Simulation summary

With r2SCAN, we obtain for an O atom (bonded to 3 Ga; 2.53 Å from the defect) at interstitial H (charge -1; as a hydroxyl; nearest metals Ga at 2.4 Å, Ga at 2.4 Å, Ga at 2.6 Å, Ga at 2.9 Å and Ga at 3.0 Å) in amorphous Ga-Zn-O with Ga:Zn = 2:1 (remark: not checked against measurements; a learned potential made the glass; metals trap two of the electrons; includes a lasting rearrangement of the glass; without the cell's charged background, about 0.2 eV higher per unit of positive charge; with the core hole its sign may differ) an O 1s XPS binding energy shift (initial-state approximation) referenced to the mean of all O sites in the defect-free film of 0.34 eV and an initial-state chemical shift of the O 1s XPS binding energy from the same atom's defect-free value of -0.48 eV.
Calculations on an O atom (bonded to 4 In; 3.16 Å from the defect) at interstitial H (charge -1; as H on metal; nearest metals In at 1.8 Å, In at 2.0 Å, In at 2.1 Å, Ga at 3.2 Å and In at 3.5 Å) in amorphous In-Ga-O with In:Ga = 2:1 with r2SCAN (remark: not checked against measurements; a learned potential made the glass; usually not the lowest form at this charge; without the cell's charged background, about 0.2 eV higher per unit of positive charge; with the core hole its sign may differ) yield an O 1s XPS binding energy shift (initial-state approximation) referenced to the mean of all O sites in the defect-free film of -0.48 eV and an initial-state chemical shift of the O 1s XPS binding energy from the same atom's defect-free value of -0.08 eV.
With r2SCAN, we obtain for an O atom (bonded to 3 In and 1 Zn; 2.83 Å from the defect) at an O vacancy (charge +2; the missing O was bonded to 1 In and 3 Zn; nearest metals Zn at 1.9 Å, Zn at 2.1 Å, In at 2.5 Å, Zn at 2.6 Å and Zn at 3.1 Å) in amorphous In-Ga-Zn-O (In:Ga:Zn = 2:1:3) (remark: not checked against measurements; a learned potential made the glass; without the cell's charged background, about 0.2 eV higher per unit of positive charge; with the core hole its sign may differ) an O 1s XPS binding energy shift (initial-state approximation) referenced to the mean of all O sites in the defect-free film of 0.23 eV and an initial-state chemical shift of the O 1s XPS binding energy from the same atom's defect-free value of 0.35 eV.
Calculations on an O atom (bonded to 1 In and 3 Zn; 3.33 Å from the defect) at an O vacancy (charge +2; the missing O was bonded to 4 Zn; nearest metals Zn at 2.1 Å, Zn at 2.4 Å, Zn at 2.5 Å, Zn at 3.1 Å and Zn at 3.2 Å) in amorphous In-Zn-O with In:Zn = 1:5 with r2SCAN (remark: not checked against measurements; a learned potential made the glass; includes a lasting rearrangement of the glass; without the cell's charged background, about 0.2 eV higher per unit of positive charge; with the core hole its sign may differ) yield an O 1s XPS binding energy shift (initial-state approximation) referenced to the mean of all O sites in the defect-free film of -0.06 eV and an initial-state chemical shift of the O 1s XPS binding energy from the same atom's defect-free value of 0.25 eV.
Calculations on an O atom (bonded to 2 In and 1 Ga; to 1 In and 2 Ga without the defect; 2.14 Å from the defect) at an O vacancy (charge +2; the missing O was bonded to 3 In and 1 Ga; nearest metals In at 2.1 Å, Ga at 2.2 Å, In at 2.3 Å, In at 2.6 Å and Ga at 3.4 Å) in amorphous In-Ga-O with In:Ga = 1:1 with r2SCAN (remark: not checked against measurements; a learned potential made the glass; without the cell's charged background, about 0.2 eV higher per unit of positive charge; with the core hole its sign may differ) yield an O 1s XPS binding energy shift (initial-state approximation) referenced to the mean of all O sites in the defect-free film of 0.26 eV and an initial-state chemical shift of the O 1s XPS binding energy from the same atom's defect-free value of 0.11 eV.
With r2SCAN, we obtain for an O atom (bonded to 1 In, 1 Ga and 1 Zn; 3.58 Å from the defect) at an O vacancy (charge 0; the missing O was bonded to 2 In and 1 Ga; nearest metals In at 1.5 Å, In at 2.0 Å, Ga at 2.1 Å, Ga at 3.2 Å and Zn at 3.4 Å) in amorphous In-Ga-Zn oxide (In:Ga:Zn = 2:1:2) (remark: not checked against measurements; a learned potential made the glass; with the core hole its sign may differ) an O 1s XPS binding energy shift (initial-state approximation) referenced to the mean of all O sites in the defect-free film of -0.64 eV and an initial-state chemical shift of the O 1s XPS binding energy from the same atom's defect-free value of -0.45 eV.
With r2SCAN, we obtain for an O atom (bonded to 2 Ga; to 2 Ga and 1 Zn without the defect; 2.06 Å from the defect) at interstitial H (charge -1; as a hydroxyl; nearest metals Zn at 2.3 Å, Zn at 2.4 Å, In at 3.0 Å, Ga at 3.0 Å and In at 3.0 Å) in amorphous InGaZnO4 (cooled at 270 K/ps) (remark: not checked against measurements; a learned potential made the glass; metals trap two of the electrons, and in HSE06 such forms are almost never as stable as charge +1; without the cell's charged background, about 0.2 eV higher per unit of positive charge; with the core hole its sign may differ) an O 1s XPS binding energy shift (initial-state approximation) referenced to the mean of all O sites in the defect-free film of -0.58 eV and an initial-state chemical shift of the O 1s XPS binding energy from the same atom's defect-free value of -0.66 eV.
With r2SCAN, we obtain for an O atom (bonded to 1 In, 1 Ga and 2 Zn; 3.49 Å from the defect) at interstitial H (charge -1; as H on metal; nearest metals Zn at 1.8 Å, In at 2.0 Å, Zn at 2.0 Å, Ga at 3.1 Å and Zn at 3.6 Å) in amorphous In-Ga-Zn-O (In:Ga:Zn = 1:3:2) (remark: not checked against measurements; a learned potential made the glass; usually not the lowest form at this charge; includes a lasting rearrangement of the glass; without the cell's charged background, about 0.2 eV higher per unit of positive charge; with the core hole its sign may differ) an O 1s XPS binding energy shift (initial-state approximation) referenced to the mean of all O sites in the defect-free film of 0.18 eV and an initial-state chemical shift of the O 1s XPS binding energy from the same atom's defect-free value of -0.14 eV.
With r2SCAN, we obtain for an O atom (bonded to 4 In; 3.42 Å from the defect) at interstitial H (charge -1; as a hydroxyl; nearest metals In at 2.6 Å, In at 3.0 Å, In at 3.0 Å, In at 3.3 Å and In at 3.3 Å) in amorphous In-Zn-O with In:Zn = 5:1 (remark: not checked against measurements; a learned potential made the glass; the structure isn't a minimum in HSE06; it may ionize in a larger cell; metals trap two of the electrons, and in HSE06 such forms are almost never as stable as charge +1; includes a lasting rearrangement of the glass; without the cell's charged background, about 0.2 eV higher per unit of positive charge; with the core hole its sign may differ) an O 1s XPS binding energy shift (initial-state approximation) referenced to the mean of all O sites in the defect-free film of 0.01 eV and an initial-state chemical shift of the O 1s XPS binding energy from the same atom's defect-free value of 0.01 eV.
Calculations on an O atom (bonded to 3 Ga and 1 Zn; 3.29 Å from the defect) at interstitial H (charge +1; as a hydroxyl; nearest metals Ga at 2.3 Å, Zn at 2.4 Å, Zn at 2.4 Å, Ga at 2.7 Å and Ga at 3.0 Å) in amorphous In-Ga-Zn oxide (In:Ga:Zn = 1:4:1) with r2SCAN (remark: not checked against measurements; a learned potential made the glass; without the cell's charged background, about 0.2 eV higher per unit of positive charge; with the core hole its sign may differ) yield an O 1s XPS binding energy shift (initial-state approximation) referenced to the mean of all O sites in the defect-free film of 0.51 eV and an initial-state chemical shift of the O 1s XPS binding energy from the same atom's defect-free value of 0.11 eV.
Calculations on an O atom (neighbours Zn at 1.91 Å (which has 4 O), Zn at 1.91 Å (4 O), Zn at 1.95 Å (4 O)) in amorphous Ga-Zn-O with Ga:Zn = 1:2 (quenched structure 4, no defects) with r2SCAN (remark: not checked against measurements; a learned potential made the glass) yield an O 1s XPS binding energy shift (initial-state approximation) referenced to the mean of all O sites in the defect-free film of -0.59 eV.
Calculations on an O atom (bonded to 4 In; 2.81 Å from the defect) at an O vacancy holding one H (charge +1; as H on metal; the missing O was bonded to 2 In and 1 Ga; nearest metals In at 1.8 Å, In at 2.2 Å, Ga at 2.8 Å, In at 3.2 Å and In at 3.6 Å) in amorphous In-Ga-Zn-O (In:Ga:Zn = 10:1:1) with r2SCAN (remark: not checked against measurements; a learned potential made the glass; without the cell's charged background, about 0.2 eV higher per unit of positive charge; with the core hole its sign may differ) yield an O 1s XPS binding energy shift (initial-state approximation) referenced to the mean of all O sites in the defect-free film of 0.31 eV and an initial-state chemical shift of the O 1s XPS binding energy from the same atom's defect-free value of 0.05 eV.
With r2SCAN, we obtain for an O atom (bonded to 2 Ga and 1 Zn; 3.40 Å from the defect) at an O vacancy (charge 0; the missing O was bonded to 3 In and 1 Ga; nearest metals In at 1.7 Å, In at 2.3 Å, Ga at 2.5 Å, Ga at 2.8 Å and In at 2.8 Å) in amorphous In-Ga-Zn-O (In:Ga:Zn = 2:3:1) (remark: not checked against measurements; a learned potential made the glass; with the core hole its sign may differ) an O 1s XPS binding energy shift (initial-state approximation) referenced to the mean of all O sites in the defect-free film of -0.02 eV and an initial-state chemical shift of the O 1s XPS binding energy from the same atom's defect-free value of 0.16 eV.
With r2SCAN, we obtain for an O atom (bonded to 3 In; to 3 In and 1 Ga without the defect; 2.68 Å from the defect) at an O vacancy (charge +2; the missing O was bonded to 4 In; nearest metals In at 2.2 Å, In at 2.6 Å, In at 2.7 Å, In at 3.1 Å and In at 3.6 Å) in amorphous In-Ga-Zn-O (In:Ga:Zn = 3:1:1) (remark: not checked against measurements; a learned potential made the glass; without the cell's charged background, about 0.2 eV higher per unit of positive charge; with the core hole its sign may differ) an O 1s XPS binding energy shift (initial-state approximation) referenced to the mean of all O sites in the defect-free film of 0.19 eV and an initial-state chemical shift of the O 1s XPS binding energy from the same atom's defect-free value of 0.04 eV.
With r2SCAN, we obtain for an O atom (bonded to 1 In and 3 Zn; 3.70 Å from the defect) at interstitial H (charge -1; as a hydroxyl; nearest metals Zn at 2.5 Å, Zn at 2.7 Å, In at 2.8 Å, Zn at 2.8 Å and In at 3.1 Å) in amorphous In-Zn-O with In:Zn = 1:2 (remark: not checked against measurements; a learned potential made the glass; it may ionize in a larger cell; metals trap two of the electrons, and in HSE06 such forms are almost never as stable as charge +1; includes a lasting rearrangement of the glass; without the cell's charged background, about 0.2 eV higher per unit of positive charge; with the core hole its sign may differ) an O 1s XPS binding energy shift (initial-state approximation) referenced to the mean of all O sites in the defect-free film of 0.43 eV and an initial-state chemical shift of the O 1s XPS binding energy from the same atom's defect-free value of 0.06 eV.
Calculations on an O atom (bonded to 2 Ga and 1 Zn; 3.33 Å from the defect) at an O vacancy holding one H (charge -1; as H on metal; the missing O was bonded to 3 Ga; nearest metals Ga at 1.9 Å, Ga at 2.0 Å, Ga at 2.5 Å, Ga at 2.9 Å and Zn at 3.0 Å) in amorphous Ga-Zn-O with Ga:Zn = 5:1 with r2SCAN (remark: not checked against measurements; a learned potential made the glass; metals trap two of the electrons; includes a lasting rearrangement of the glass; without the cell's charged background, about 0.2 eV higher per unit of positive charge; with the core hole its sign may differ) yield an O 1s XPS binding energy shift (initial-state approximation) referenced to the mean of all O sites in the defect-free film of 0.24 eV and an initial-state chemical shift of the O 1s XPS binding energy from the same atom's defect-free value of -0.11 eV.